{"compound": "GaN", "system": "silicon incorporated on the nitrogen sublattice (Si_{N}), charge 0, spin 1/2, about C1 symmetry, nucleus: Ga with 4 N at 1.93 to 1.95 Å, 4.94 Å from the atom with the most spin", "method": "r2SCAN on HSE06 geometries", "remark": "the isotropic part lacks core polarization; in a test radical the isotropic part was over 25% off the all-electron value", "⁶⁹Ga isotropic hyperfine coupling [MHz]": 25.8, "anisotropic part (A∥ − a_iso)/2 of the ⁶⁹Ga hyperfine interaction [MHz]": 3.13}
{"compound": "β-Ga2O3", "space_group": "No. 12", "system": "manganese incorporated on the gallium sublattice (Mn_{Ga}), charge +1, spin 3/2, on the Ga site with 6 O at a mean 2.00 Å, about Cs symmetry, nucleus: Ga with 4 O at 1.82 to 1.89 Å, 3.31 Å from the atom with the most spin", "method": "HSE", "remark": "the isotropic part lacks core polarization", "⁶⁹Ga isotropic hyperfine coupling [MHz]": 7.00, "anisotropic part (A∥ − a_iso)/2 of the ⁶⁹Ga hyperfine interaction [MHz]": 0.87}
{"compound": "InGaZnO4", "space_group": "No. 10", "system": "zinc–aluminum complex (Zn_{Ga}–Al_{Ga}), Ga and Zn ordered in rows, charge 0, spin 1/2, about Cs symmetry, nucleus: Ga with 5 O at 1.88 to 2.19 Å, 4.06 Å from the atom with the most spin, mean of 2 alike", "method": "HSE", "remark": "the isotropic part lacks core polarization", "⁶⁹Ga isotropic hyperfine coupling [MHz]": -4.11, "anisotropic part (A∥ − a_iso)/2 of the ⁶⁹Ga hyperfine interaction [MHz]": 0.26}